First-principles data

We ran r2SCAN+rVV10 on the 6-cation-layer brookite TiO2(010) slab in vacuum (indices based on a 9.2 × 5.4 × 5.1 Å unit cell, bare surfaces) (remark: not checked against measurements) and found that its tensile (+) or compressive (−) surface stress along the cell's 5.12 Å axis is 0.74 N/m, its surface stress σ_s perpendicular to the 5.12 Å cell vector (negative if compressive) is -2.24 N/m and its absolute off-diagonal component of the surface stress tensor, with one axis along the 5.12 Å cell edge is 0.00 N/m.